When scandium incorporated on the lead sublattice (ScPb) in alpha-lead(IV) oxide (1/8 substitution) is calculated with DFT-LDA, the total spin moment per cell is 1.031 μ_B and the highest spin magnetic moment among all atomic sites is 0.476 μ_B.
We ran DFT (PBEsol) on Ge substituting for N in BeCN2 (I-42d) (1 in 24) and found that its total spin moment per cell is 1 μ_B and its highest spin magnetic moment among all atomic sites is 0.076 μ_B.